First-principles data

AlB2 [P6/mmm], +2% uniaxial strain along [1-100] by DFT (PBEsol) -> volume 9 Å³ per atom